First-principles data

Formula & Symmetry & Case & Theory & Average DOS within approximately ±0.4 eV of the Fermi level [states/eV per atom] \\
\hline
CaIn2Bi & P4/mmm & neutral Ca-on-Bi antisite, 32-atom cell & r2SCAN meta-GGA & 0.428 \\
MoIr$_{3}$O$_{8}$ & R$\bar{3}$, no. 148 & - & DFT (PBEsol) & 0.376 \\